Formula	System	Functional	Remark	Electron affinity (from the bulk band edge, mean of both faces) [eV]
free-standing (1̄01) slab of monoclinic (P21/c) HfO₂ with 8 cation layers	5 H₂O adsorbed on each surface per 35 Å² cell	one-shot HSE06 on r²SCAN+rVV10 orbitals and geometries	not checked against measurements; some molecules are loosely bound and turn easily; sensitive to the arrangement of H; the k-mesh can miss a band edge	0.94